1. GaO₃Si in P3̄1m, [11̄00]–[0001] shear strain: +2.25%: HLE17 hole mass (harmonic mean over directions) 0.662 m_e
2. Co₂Fe₃Mn₂Pt in C2/m, under uniaxial strain of +3.6% in the [001] direction: r2SCAN meta-GGA density of states within about 0.2 eV of the Fermi level 0.335 states/eV per atom, spin polarisation near the Fermi level -19.05 %, largest spin moment on one atom 3.590 μB
3. Ge₃Pb in P3m1: LAK (remark: doubtful: it includes the strain energy of another functional's geometry) formation energy 0.14 eV/atom
4. W3MoS8 in Imm2, -3% biaxial strain in the (010) plane: DFT-LDA hole mass (harmonic mean over directions) 0.858 m_e
5. AgF₆KPt in P312, under biaxial strain of +1% in the (0001) plane: r2SCAN meta-GGA volume 17.4 Å³/atom
6. AuCu₂Sn₄ in R3̄m, at 2.5 gigapascals: DFT (PBEsol) density of states within about 0.2 eV of the Fermi level 0.385 states/eV per atom
7. Mg₂Mn₂S₃Se in Cm: DFT (PBEsol) volume 22.1 Å³/atom
8. In₄Ir₂Mn in R3̄m: HSE12s (remark: not the ground state) density of states within about 0.2 eV of the Fermi level 0.350 states/eV per atom, spin polarisation near the Fermi level -8.31 %, largest spin moment on one atom 4.519 μB